First-principles data

## (001)-oriented monoclinic HfO2 between (001)-oriented Ti3AlC electrodes, O atom (bonded to 3 Hf at 2.05 to 2.19 Å and 1 La at 2.55 Å; bonded to the added La; 4.2 Å into the monoclinic HfO2(001) from the electrode's outer plane) at La on Hf's site (2.8 Å into the monoclinic HfO2(001) from the electrode's outer plane) in a stack
PBEsol ΔSCF on r²SCAN geometries results
remark: atoms' shifts narrowly missed their lab check; one small model of the interface; the stack's own moments are left out; the oxide's binding energies are probably too high
core-level O 1s binding energy (from the Fermi level, calibrated to one measured line): 531.68 eV

## orthorhombic-phase Hf0.5Zr0.5O2 with TiN(111) top and bottom electrodes and 5.6 O atoms added per nm², O atom (bonded to 1 Al at 2.14 Å, 2 Ti at 2.19 to 2.42 Å and 2 Hf at 2.20 to 2.32 Å; bonded to the added Al; 1.4 Å outside the electrode's outer plane that the polarization points towards) at Al on Ti's site (in the electrode's outer plane that the polarization points towards) in a stack
LAK ΔSCF on r²SCAN geometries results
remark: atoms' shifts narrowly missed their lab check; one small model of the interface; the oxide has a head-to-head domain wall; the oxide's binding energies are probably too high
core-level O 1s binding energy (from the Fermi level, calibrated to one measured line): 531.93 eV

## a-SiO2 (4.1 OH/nm²), surface O atom (bonded to Si, and to C of the adsorbate; 0.4 Å below the adsorbate-free surface's top heavy atom) beside reacted CF2 (inserted into a surface Si-O bond), coverage 0.69 per nm²
HSE06 ΔSCF on r²SCAN+rVV10 geometries results
remark: its lab check passed, but had no case like this; one small patch, and a learned potential made the glass; the surface is metastable, as it has a lower form; other products may be lower
core-level O 1s binding energy (from the vacuum level of the adsorbate-free surface, calibrated to one measured line): 538.72 eV
core-level O 1s binding-energy shift (relative to the substrate's own line): 0.55 eV

## AlN(10-10) surface with every topmost Al capped by one OH and every topmost N by one H, surface O atom (bonded to Al, and to Hf of the adsorbate; level with the adsorbate-free surface's top heavy atom) beside the adsorbed product of the step O-H* + HfCl4 → O-HfCl3* + HCl, coverage 1.08 per nm²
HSE06 ΔSCF on r²SCAN+rVV10 geometries results
remark: its lab check passed, but had no case like this; the surface is metastable, as it has a lower form; the product may have lower forms
core-level O 1s binding energy (from the vacuum level of the adsorbate-free surface, calibrated to one measured line): 535.44 eV

## bare NiSi (010) substrate (Pnma axes, b < a, c), O atom (bonded to H and C, and to Ni of the surface) of intact adsorbed HCOOH, coverage 0.89 per nm²
RPBE ΔSCF on r²SCAN+rVV10 geometries results
remark: its lab check passed, but had no case like this; the thin slab distorts; the surface is metastable, as it has a lower form
core-level O 1s binding energy (from the Fermi level, calibrated to one measured line): 532.84 eV

## Ru(0001) with a quarter monolayer of atomic oxygen adsorbed at hcp hollows in a (2×2) arrangement, O atom (bonded to C and Al, and to Ru of the surface) of intact adsorbed AlMe2(OiPr), coverage 0.99 per nm²
r²SCAN ΔSCF on r²SCAN+rVV10 geometries results
remark: its lab check passed, but had no case like this
core-level O 1s binding energy (from the Fermi level, calibrated to one measured line): 530.72 eV

## a-InGaZnO4 (6.9 OH/nm²), O atom (in C2H7InNO; bonded to H and In; accepting an H bond from O, donating an H bond to O) of the adsorbed product of the step O-In(NMe2)2* + H2O → O-In(NMe2)(OH)* + HNMe2 (earlier: In(NMe2)3 monomer binds at O-H and loses NMe2 as HNMe2), coverage 0.86 per nm²
HSE06 ΔSCF on r²SCAN+rVV10 geometries results
remark: its lab check passed, but had no case like this; one small patch, and a learned potential made the glass; the surface is metastable, as it has a lower form; the product may have lower forms
core-level O 1s binding energy (from the vacuum level of the adsorbate-free surface, calibrated to one measured line): 536.34 eV
core-level O 1s binding-energy shift (relative to the substrate's own line): 1.81 eV

## bare TiN(100), O atom (bonded to C and Si, and to Ti of the surface) of intact adsorbed SiMe3(OMe), coverage 0.86 per nm²
RPBE ΔSCF on r²SCAN+rVV10 geometries results
remark: its lab check passed, but had no case like this; the hole is probably overscreened in this small cell
core-level O 1s binding energy (from the Fermi level, calibrated to one measured line): 533.91 eV

## surface-hydroxylated (0001) α-Al2O3 (areal density of bridging OH = 15.3 nm⁻²), surface O atom (bonded to H and 2 Al, and to Hf of the adsorbate; donating an H bond to N; level with the adsorbate-free surface's top heavy atom) beside the adsorbed product of the step O-H* + O-Hf(NEtMe)3* → (O)2Hf(NEtMe)2* + HNEtMe (earlier: Hf(NEtMe)4 binds at O-H and loses NEtMe as HNEtMe), coverage 0.73 per nm²
r²SCAN ΔSCF on r²SCAN+rVV10 geometries results
remark: its lab check passed, but had no case like this; the product may have lower forms
core-level O 1s binding energy (from the vacuum level of the adsorbate-free surface, calibrated to one measured line): 535.87 eV
core-level O 1s binding-energy shift (relative to the substrate's own line): 1.63 eV
initial-state part of the O 1s shift (relative to the substrate's own line): 1.29 eV
final-state (screening) part of the O 1s shift (relative to the substrate's own line): 0.34 eV

## adsorbate-free W (110) facet, O atom (in C5O5W; bonded to C, and to 2 W of the surface) of the adsorbed product of the step W(CO)6 → W(CO)5* + CO*, coverage 0.88 per nm²
PBEsol ΔSCF on r²SCAN+rVV10 geometries results
remark: its lab check passed, but had no case like this; the product may have lower forms
core-level O 1s binding energy (from the Fermi level, calibrated to one measured line): 531.59 eV

## amorphous HfO2 with 6.7 OH per nm², surface O atom (bonded to 2 Hf, and to Hf of the adsorbate; 0.9 Å below the adsorbate-free surface's top heavy atom) beside reacted HfCp(NMe2)3 (split into C9H17HfN2 (on O) and C2H7N (with H from the slab, with no bond to the surface)), coverage 0.84 per nm²
HSE06 ΔSCF on r²SCAN+rVV10 geometries results
remark: its lab check passed, but had no case like this; one small patch, and a learned potential made the glass; other products may be lower
core-level O 1s binding energy (from the vacuum level of the adsorbate-free surface, calibrated to one measured line): 534.27 eV
core-level O 1s binding-energy shift (relative to the substrate's own line): -0.08 eV

## clean (100) facet of the cubic polymorph of TaN (distorted structure), O atom (bonded to Mo, and to Ta of the surface; one of 2 alike) of intact adsorbed MoO2Cl2, coverage 0.65 per nm²
PBEsol ΔSCF on r²SCAN+rVV10 geometries results
remark: its lab check passed, but had no case like this; the thin slab distorts; the surface is metastable, as it has a lower form; the slab is probably too thin, so it may be 0.4 eV off
core-level O 1s binding energy (from the Fermi level, calibrated to one measured line): 530.28 eV

## pristine anatase TiO2(101), O atom (bonded to H and C, and to Ti of the surface) of intact adsorbed MeOH, coverage 0.86 per nm²
HSE06 ΔSCF on r²SCAN+rVV10 geometries results
core-level O 1s binding energy (from the vacuum level of the adsorbate-free surface, calibrated to one measured line): 539.29 eV
core-level O 1s binding-energy shift (relative to the substrate's own line): 3.65 eV

## ZnO(0001) (wurtzite, hydroxylated, 5.6 bridging OH/nm²), surface O atom (bonded to H and Zn, and to Zn of the adsorbate; donating an H bond to O; 0.5 Å above the adsorbate-free surface's top heavy atom) beside the adsorbed product of the step O-ZnEt* + H2O → O-Zn(OH)* + C2H6 (earlier: ZnEt2 binds at O-H and loses Et as C2H6), coverage 0.92 per nm²
r²SCAN ΔSCF on r²SCAN+rVV10 geometries results
remark: its lab check passed, but had no case like this; the slab has an unscreened polarization field; the slab's own field lowers the top's lines by roughly 0.2 eV against the substrate's; the product may have lower forms
core-level O 1s binding energy (from the vacuum level of the adsorbate-free surface, calibrated to one measured line): 534.16 eV
core-level O 1s binding-energy shift (relative to the substrate's own line): 0.89 eV
initial-state part of the O 1s shift (relative to the substrate's own line): -0.10 eV

## amorphous Al2O3 layer between (110)-oriented tungsten electrodes with an additional 6.2 oxygen atoms per square nanometre, O atom (bonded to 3 Al at 1.78 to 1.91 Å; 3.7 Å into the amorphous Al2O3 from the electrode's outer plane) in a stack
r²SCAN ΔSCF results
remark: atoms' shifts narrowly missed their lab check; one small model of the interface; the stack has a lower, rebuilt form; the oxide's binding energies are probably too high
core-level O 1s binding energy (from the Fermi level, calibrated to one measured line): 531.60 eV

## adsorbate-free Rh (111) facet, O atom (bonded to H and C, and to Rh of the surface; donating an H bond to O) of intact adsorbed hexafluoroacetylacetone (enol), coverage 1.01 per nm²
PBEsol ΔSCF on r²SCAN+rVV10 geometries results
remark: its lab check passed, but had no case like this
core-level O 1s binding energy (from the Fermi level, calibrated to one measured line): 532.33 eV

## clean (110)-oriented RuAl surface, O atom (in Cl3OW; bonded to W, and to Al of the surface) of reacted WOCl4 (split into Cl3OW (on Al and Ru) and Cl (on Al and Ru)), coverage 1.00 per nm²
PBEsol ΔSCF on r²SCAN+rVV10 geometries results
remark: its lab check passed, but had no case like this; other products may be lower
core-level O 1s binding energy (from the Fermi level, calibrated to one measured line): 530.46 eV

## bare Mo(110), O atom (bonded to C and Si, and to Mo of the surface) of intact adsorbed SiMe3(OEt), coverage 0.89 per nm²
r²SCAN ΔSCF on r²SCAN+rVV10 geometries results
remark: its lab check passed, but had no case like this
core-level O 1s binding energy (from the Fermi level, calibrated to one measured line): 532.89 eV

## clean CoSi2(111) surface with Si–Co–Si trilayer termination, O atom (bonded to C and Si, and to Si of the surface) of intact adsorbed SiMe3(OMe), coverage 0.91 per nm²
r²SCAN ΔSCF on r²SCAN+rVV10 geometries results
remark: its lab check passed, but had no case like this
core-level O 1s binding energy (from the Fermi level, calibrated to one measured line): 533.12 eV

## bare C54-TiSi2(001), O atom (bonded to Si and Ti of the surface; one of 2 alike) of reacted O3 (split into 3 × O (on Si and Ti)), coverage 0.64 per nm²
PBEsol ΔSCF on r²SCAN+rVV10 geometries results
remark: its lab check passed, but had no case like this; the thin slab distorts; the surface is metastable, as it has a lower form; other products may be lower
core-level O 1s binding energy (from the Fermi level, calibrated to one measured line): 530.38 eV

## GaN(0001), with OH on three in four of the top Ga atoms and H2O on the rest, surface O atom (bonded to Ga, and to Si of the adsorbate; 0.1 Å above the adsorbate-free surface's top heavy atom) beside the adsorbed product of the step O-H* + SiMe3(NMe2) → O-SiMe3* + HNMe2, coverage 0.95 per nm²
PBEsol ΔSCF on r²SCAN+rVV10 geometries results
remark: its lab check passed, but had no case like this; the slab has an unscreened polarization field; the surface is metastable, as it has a lower form; the slab's own field lowers the top's lines by roughly 0.2 eV against the substrate's; the product may have lower forms
core-level O 1s binding energy (from the vacuum level of the adsorbate-free surface, calibrated to one measured line): 535.33 eV

## monoclinic HfO2(001) between TaN(001) electrodes, O atom (bonded to 3 Hf at 2.00 to 2.12 Å; 3.4 Å into the monoclinic HfO2(001) from the electrode's outer plane) in a stack
r²SCAN ΔSCF results
remark: atoms' shifts narrowly missed their lab check; one small model of the interface; the stack has a lower, rebuilt form; the oxide's binding energies are probably too high
core-level O 1s binding energy (from the Fermi level, calibrated to one measured line): 531.29 eV

## monoclinic HfO2(010) between TiN(001) electrodes with 3.7 more O per nm², O atom (bonded to 1 Mg at 1.96 Å and 2 Hf at 1.96 to 2.06 Å; bonded to the added Mg; 4.2 Å into the monoclinic HfO2(010) from the electrode's outer plane) at Mg on Hf's site (3.2 Å into the monoclinic HfO2(010) from the electrode's outer plane) in a stack
r²SCAN ΔSCF results
remark: atoms' shifts narrowly missed their lab check; one small model of the interface; the oxide's binding energies are probably too high
core-level O 1s binding energy (from the Fermi level, calibrated to one measured line): 530.09 eV

## gaseous triisopropoxooxovanadium (VO(OiPr)3), O atom (bonded to V), isolated molecule
r²SCAN ΔSCF on r²SCAN+rVV10 geometries results
remark: its lab check passed, but lacked some of these elements
core-level O 1s binding energy (from the vacuum level, calibrated to one measured line): 536.43 eV
core-level O 1s binding-energy shift (relative to O bonded to 2 H in gaseous H2O): -3.47 eV
initial-state part of the O 1s shift (relative to O bonded to 2 H in gaseous H2O): -0.09 eV
final-state (screening) part of the O 1s shift (relative to O bonded to 2 H in gaseous H2O): -3.38 eV

## MIM capacitor with TiN(001) electrodes, amorphous HfO2 and amorphous SiO2 dielectrics and 1.7 added O per nm², O atom (bonded to 2 Si at 1.60 to 1.63 Å with an angle of 156°; 2.5 Å from the defect's centre; 4.5 Å into the amorphous SiO2 from the electrode's outer plane) at F on O's site (2.1 Å into the amorphous SiO2 from the electrode's outer plane) in a stack
r²SCAN ΔSCF results
remark: atoms' shifts narrowly missed their lab check; one small model of the interface; the oxide's binding energies are probably too high
core-level O 1s binding energy (from the Fermi level, calibrated to one measured line): 533.23 eV

## monoclinic HfO2(010) between W(110) electrodes, O atom (bonded to 4 Hf at 2.10 to 2.35 Å; 3.9 Å into the monoclinic HfO2(010) from the electrode's outer plane) in a stack
PBEsol ΔSCF on r²SCAN geometries results
remark: atoms' shifts narrowly missed their lab check; one small model of the interface; the oxide's binding energies are probably too high
core-level O 1s binding energy (from the Fermi level, calibrated to one measured line): 531.33 eV

## amorphous SiO2 layer between (110)-oriented tungsten electrodes with an additional 1.8 oxygen atoms per square nanometre, O atom (bonded to 1 Si at 1.67 Å and 1 W at 1.91 Å with an angle of 103°; 2.1 Å into the amorphous SiO2 from the electrode's outer plane) in a stack
LAK ΔSCF on r²SCAN geometries results
remark: atoms' shifts narrowly missed their lab check; one small model of the interface; the stack has a lower, rebuilt form; the oxide's binding energies are probably too high
core-level O 1s binding energy (from the Fermi level, calibrated to one measured line): 530.06 eV

## bare NiAl(110), O atom (bonded to N, and to Al of the surface) of intact adsorbed NO, coverage 1.08 per nm²
RPBE ΔSCF on r²SCAN+rVV10 geometries results
remark: its lab check passed, but had no case like this
core-level O 1s binding energy (from the Fermi level, calibrated to one measured line): 530.65 eV

## adsorbate-free Cu (111) facet, O atom (bonded to H and C, and to Cu of the surface) of intact adsorbed ethylene glycol, coverage 1.14 per nm²
RPBE ΔSCF on r²SCAN+rVV10 geometries results
core-level O 1s binding energy (from the Fermi level, calibrated to one measured line): 532.85 eV